Simulation summary

At the HSE06 (CP2K, on a learned potential's structure, mesh: 2) level, boron diffusion via Si⁰-Si³⁺-O in Si(110)/SiO2 interface model E (entry 1, d(Si-Si) = 2.34 Å, ∠Si-O-Si = 115°) at a strain of -3.0% and a net charge of +1 shows an energy change in the hop of -0.453 eV and a migration barrier of 1.23 eV.

According to HSE06 (CP2K, on relaxed structures), the O–Si⁴⁺–O pathway for oxygen migration around site 63 of an amorphous SiO2 network containing an O vacancy (Si–O–Si bridge angles of 127° and 147°) has an energy change in the hop of -0.969 eV and a migration barrier of 0.984 eV.

According to PET-MAD (a learned potential), the C(on Si³⁺ site)–C(on O site)–C(on Si⁴⁺ site) pathway for carbon migration across the 159° Si–O–Si bridge at site 41 of the SiO2/Si(111) interface (model A) has an energy change in the hop of 0.000 eV and a migration barrier of 1.97 eV.